First-principles data

| Formula | Symmetry | Method | Result |
|---|---|---|---|
| RbCuThSe3 | Cmcm, No. 63 | r²SCAN+rVV10 | rubidium electric field gradient (Vzz) -1.30 ×10²¹ V/m²; quadrupole asymmetry parameter for rubidium 0.30; magnitude of CQ(Rb) 4.20 MHz; frequency of the uppermost Rb NQR line 2.13 MHz; copper electric field gradient (Vzz) -0.32 ×10²¹ V/m²; quadrupole asymmetry parameter for copper 0.96 |
| CuNi2IrO6 | P1, No. 1 | r²SCAN+U | Cu-site μ_spin magnitude (incl. SOC) 0.60 μ_B; Ni-site μ_spin magnitude (incl. SOC) 1.55 μ_B; Ir-site μ_spin magnitude (incl. SOC) 0.84 μ_B; net spin moment μS from a spin-orbit calculation 2.15 μB per formula unit |
| PbSnCl4 | P21/c, No. 14 | r²SCAN+rVV10 | ΔE(VB1–VB2) 0.34 eV |
| Cm2MoN4 | Fddd, No. 70 | HSE06 | calculated smallest direct band-gap energy Eg,dir 1.87 eV; calculated band gap with SOC 1.67 eV |
| Pb3P2S8 | P213 | r²SCAN+rVV10 | lead electric field gradient (Vzz) -11.7 ×10²¹ V/m²; quadrupole asymmetry parameter for lead 0.75 |
| Sc2VGaN | P4/mmm, No. 123 | r²SCAN | unscreened Drude plasma energy 2.55 eV; lowest bare plasma energy over all polarisations 2.42 eV; lowest plasmon frequency 14.80 eV; solar energy absorption of an opaque layer 51 %; T_lum (film thickness 10 nm) 20 %; width of the hyperbolic region 0.00 eV |
| Y6BiSb2Se3 | C2/m, No. 12 | r²SCAN+rVV10 | average Bader volume per Y atom 16.6 Å3; average Bader volume per Bi atom 41.3 Å3; average Bader volume per Sb atom 40.4 Å3; average Bader volume per Se atom 33.3 Å3 |
| Tl2SrCrCl6 | P-1 | r²SCAN+U+rVV10 shifted to the HSE06 gap | n at 589 nm along the indicatrix axis 18° from the crystallographic c axis 1.84; 589 nm refractive index along an indicatrix axis inclined at 34° to b 1.86; index of refraction at 589 nm along a principal axis tilted 36° from a 1.86 |
| Sr3Au2Zn3 | Cmcm, No. 63 | r²SCAN | wavelength of the dip in R(λ) 420 nm; reflectance at the dip 50 % |
| alpha-indium(I) chloride | P213, No. 198 | r²SCAN+rVV10 | K0 20 GPa |
| La2MgPt3Si4 | P-4m2, No. 115 | r²SCAN | mean atomic volume 18.8 A^3/atom |
| TlBaLaBr6 | P-31c, No. 163 | r²SCAN+rVV10 | ΔE_hull 116 meV per atom; cohesion energy 3.95 eV per atom; mass per unit volume 4.37 g/cc; formation enthalpy with spin-orbit coupling -1.961 eV per atom |